{"compound": "monoclinic gadolinium disilicate", "space_group": "#12", "system": "temperature: 300", "method": "r²SCAN", "remark": "without scattering by spins", "largest eigenvalue of κ_lat (r2SCAN, phonon BTE, T = 300 K) [W/mK]": 8.41, "direction-averaged phonon thermal conductivity of the isotopically pure crystal at 300 K from the Boltzmann transport equation with r2SCAN [W/mK]": 6.23, "lattice thermal conductivity κa at 300 K from r2SCAN BTE calculations [W/mK]": 8.32, "κL along b at 300 K (r2SCAN, phonon BTE) [W/mK]": 4.20, "κph ∥ c (300 K, BTE, r2SCAN) [W/mK]": 5.97}
{"compound": "cubic lanthanum zirconium oxide", "space_group": "#227", "system": "temperature: 300", "method": "Boltzmann equation in PET-MAD, on a structure that the potential relaxed and DFT didn't", "fractional contribution of the wave-like channel to κph at T = 300 K from the BTE using a machine-learning potential (MLP) [%]": 26.92, "4ph share of the total scattering rate of heat-carrying phonons at 300 K (phonon BTE with an ML potential) [%]": 12.7, "cutoff MFP giving half of the total lattice thermal conductivity at 300 K by the BTE with a machine-learned force field [nm]": 12.2, "aa component of the lattice thermal conductivity tensor at 300 K (phonon Boltzmann equation, ML interatomic potential) [W/mK]": 2.26, "κ_lat along the b axis at 300 K from the phonon Boltzmann equation with a machine-learned potential [W/mK]": 2.26, "lattice thermal conductivity along [001] at 300 K obtained by solving the BTE with MLIP force constants [W/mK]": 2.26, "observed": "thermal conductivity = 1.56 W/(m K) (pyrochlore)"}
{"compound": "CaMg2Bi2", "space_group": "P-3m1", "system": "temperature: 300, grain: 50, mass of: Mg, mass: 9.0", "method": "Boltzmann equation in r2SCAN, with Mg's mass set to 9", "average lattice thermal conductivity at 300 K (BTE, r2SCAN) with the atomic mass of one element changed [W/mK]": 5.32, "largest principal value of the r2SCAN BTE lattice thermal conductivity tensor at 300 K with the mass of one element artificially altered [W/mK]": 5.45, "κ_lat along the lowest-conductivity axis (T = 300 K, BTE, r²SCAN, mass of one atomic species changed) [W/mK]": 5.25, "lattice thermal conductivity anisotropy κ_max/κ_min at 300 K with one element's mass changed (BTE, r2SCAN)": 1.04, "mean phonon thermal conductivity of the isotopically pure crystal at 300 K from the Boltzmann transport equation in r2SCAN, with the mass of one element altered [W/mK]": 5.34, "mean phonon Γ/ω at 300 K (r2SCAN BTE, atomic mass of one species altered) [%]": 1.66}
{"compound": "rhombohedral Ge2Te3", "space_group": "#148", "method": "r2SCAN+D4", "G-modulus [GPa]": 9, "modulus of elasticity [GPa]": 23}
{"compound": "monoclinic PbSnSe2", "space_group": "#14", "system": "temperature: 600, bands: hse06, carriers: electrons, doping: 19", "method": "AMSET without the carriers' screening of phonons (r2SCAN's bands fitted to HSE06's, with spin-orbit coupling)", "AMSET thermopower at n = 10¹⁹ cm⁻³ and T = 600 K [μV K⁻¹]": -336, "(S²σ)_max (n-type, T = 600 K, AMSET) [μW/(cm K²)]": 14.4, "AMSET-calculated best-axis power factor (PF) at 600 K, maximized over electron concentration [μW/(cm K²)]": 38.1, "ratio of the maximum n-type power factor along the best axis to the worst-axis power factor at the same carrier concentration (AMSET, 600 K)": 14.0, "ZT at optimal n-type doping (T = 600 K, assumed κL)": 0.59}
{"compound": "hexagonal Mg2IrSn (10-12) surface", "space_group": "#194", "method": "r²SCAN", "work function φ [eV]": 3.85}
{"compound": "Ti3NbC4", "space_group": "I4/mmm", "method": "anisotropic Eliashberg theory in r2SCAN", "Tc within anisotropic Migdal-Eliashberg theory at the r2SCAN level [K]": 1.0}
{"compound": "cubic ThCoBi (100) surface", "space_group": "#216", "system": "spin polarization neglected", "method": "r²SCAN", "remark": "may be polar", "surface energy per unit area [J/m²]": 1.20}
{"compound": "orthorhombic tetraindium triselenide", "space_group": "#58", "method": "r²SCAN", "V/N [Å3/atom]": 28.6}
{"compound": "orthorhombic Cu4MgNb2Te8", "space_group": "#21", "system": "temperature: 600, bands: hse06, carriers: holes, doping: 19", "method": "AMSET without the carriers' screening of phonons (r2SCAN's bands fitted to HSE06's, with spin-orbit coupling)", "AMSET-calculated hole mobility μh at 600 K [cm²/Vs]": 42, "hole mobility μh at 600 K along the second-highest-mobility axis (AMSET) [cm²/Vs]": 41, "relative contribution of polar optical phonons to hole scattering in the pure crystal at 600 K [%]": 95, "intrinsic hole–polar-phonon scattering rate at 600 K [per ps]": 48.8, "hole drift mobility μ computed using AMSET at a carrier density of 10¹⁹ cm⁻³ and 600 K [cm²/Vs]": 27, "electrical conductivity σ computed with AMSET for 10¹⁹ cm⁻³ hole doping at 600 K [S/cm]": 43}
{"compound": "cubic Cs2MgHgBr6", "space_group": "#225", "method": "HSE06", "theoretical minimum direct band gap [eV]": 1.79}
{"compound": "KZnGa3P4", "space_group": "P3m1", "method": "r²SCAN", "G-modulus [GPa]": 39, "modulus of elasticity [GPa]": 97}